Simulation summary

## Ta$_{2}$Rh$_{3}$Pt$_{4}$ in C2/m, no. 12
r2SCAN meta-GGA results
formation energy: -0.61 eV per atom

## Y$_{2}$ScRh$_{3}$ in P4/mmm, no. 123
r2SCAN meta-GGA results
mean Bader basin volume (Y): 14.3 Å³
mean Bader basin volume (Sc): 10.4 Å³
mean Bader basin volume (Rh): 24.5 Å³

## Sr4Pt4Si in P42/n
r2SCAN meta-GGA results
interband ε2 (0.5 eV): 51
interband ε2 (0.75 eV): 42
interband ε2 (1 eV): 24
interband ε2 (1.25 eV): 22
interband ε2 (1.5 eV): 16
interband ε2 (2 eV): 11

## PdHg in P2$_{1}$3, no. 198
r2SCAN meta-GGA results
field gradient Vzz (Pd): 1.25 ×10²¹ V/m²
field gradient's asymmetry (Pd): 0.00
quadrupole coupling size (Pd): 19.9 MHz
highest NQR line (Pd): 5.96 MHz

## Sc3MgAg in Cmcm
r2SCAN meta-GGA results
resistivity times mean free path along worst axis: 28.2 ×10⁻¹⁶ Ω m²
spin polarisation of current: -42 %

## NbVW$_{2}$ in Immm, no. 71
r2SCAN meta-GGA results
mean Bader charge (Nb): 0.49 e
mean Bader charge (V): 0.62 e
mean Bader charge (W): -0.56 e

## Y$_{2}$HfCo$_{2}$ in Immm, no. 71
r2SCAN meta-GGA results
sizes of spin moments (with spin-orbit coupling, Co): 0.82 μB

## NaLiCuBr3 in P21/m
HSE06 hybrid DFT results
computed band gap: 3.35 eV

## YGa$_{2}$Sn in P4/mmm, no. 123
r2SCAN meta-GGA results
states at Fermi level with spin-orbit coupling: 0.47 per eV per atom

## La$_{2}$PTe in R-3m, no. 166
r2SCAN+rVV10 results
states at the Fermi level per eV per atom of its element (La 5d): 0.68
states at the Fermi level per eV per atom of its element (La 4f): 0.095
states at the Fermi level per eV per atom of its element (P 3p): 0.060
states at the Fermi level per eV per atom of its element (Te 5s): 0.002
states at the Fermi level per eV per atom of its element (Te 5p): 0.077

## MgAg$_{6}$In$_{5}$ in C2/m, no. 12
r2SCAN meta-GGA results
interband ε2 (0.5 eV): 145
interband ε2 (0.75 eV): 58
interband ε2 (1 eV): 32
interband ε2 (1.25 eV): 21
interband ε2 (1.5 eV): 18
interband ε2 (2 eV): 13

## Ta$_{4}$InC$_{3}$ in P6$_{3}$/mmc, no. 194
r2SCAN meta-GGA results
states at the Fermi level: 0.33 per eV per atom